Simulation summary

At the PBEsol level, tetragonal KTaN₂ (space group I4̄2d) shows a Debye temperature from elastic constants of 284.6 K.
At the HISS level, orthorhombic FeRhPt₄ (space group Amm2) shows an average DOS within approximately ±0.2 eV of the Fermi level of 0.288 states/eV per atom, a near-EF spin polarization of -32.27 % and a max. atomic spin moment ms of 3.743 μB.
According to AM05, Al4PAsSb2 (space group P3m1) has a directionally averaged hole effective mass (harmonic mean) of 0.262 m₀.
According to HISS, rhombohedral MgRhF₆ (space group R3̄) has a calculated Eg of 3.47 eV.
According to r²SCAN, monoclinic Ag₂TlInI₄ (space group P2/m) has a calculated Eg^dir of 2.106 eV.
According to PET-OMat-S (machine-learned potential), tetragonal SrRuCuSi₂ (space group I4̄m2) has a bulk modulus B of 78 GPa.
At the LDA level, tetragonal PtAu₂Al (space group I4̄m2) shows an average DOS within approximately ±0.2 eV of the Fermi level of 0.293 states/eV per atom and an avg. Fermi velocity vF of 8.897 10⁵ m/s.
At the PET-OMAD-S (machine-learned potential) level, tetragonal SrPd₂SnP (space group I4mm) shows a bulk modulus B of 85 GPa.